Simulation summary

Within r2SCAN with independent particles and HSE06's gap, delafossite YCuO2 in R-3m (gap: HSE06, wavelength: 589, thickness: 500) is found to have a spread in the absorption edge across light polarizations of 0.01 eV, an absorption coefficient at 589 nm of 0.00 per μm, an ε∞ (IPA) of 4.21 and an Abbe number (νd) of 16.8.
Rb2CaMgCl6 in I4/m (gap: HSE06, wavelength: 589, thickness: 500) was studied in r2SCAN with independent particles and HSE06's gap, where its spread in the absorption edge across light polarizations equals 0.03 eV, its absorption coefficient at 589 nm equals 0.00 per μm, its ε∞ (IPA) equals 2.76 and its Abbe number (νd) equals 48.8.
Ca3BN3 in P4/mmm (gap: HSE06, wavelength: 589, thickness: 500) was studied in r2SCAN with independent particles and HSE06's gap, where its spread in the absorption edge across light polarizations equals 0.36 eV, its absorption coefficient at 589 nm equals 0.09 per μm, its maximum theoretical power conversion efficiency (PCE) of a solar absorber layer 500 nm thick equals 11.2 % and its ε∞ (IPA) equals 4.85.
Within r2SCAN with independent particles and HSE06's gap, Sr2ZnO2Cl2 in I4/mmm (gap: HSE06, wavelength: 589, thickness: 500) is found to have a spread in the absorption edge across light polarizations of 0.53 eV, an absorption coefficient at 589 nm of 0.00 per μm, an ε∞ (IPA) of 3.41 and an Abbe number (νd) of 42.9.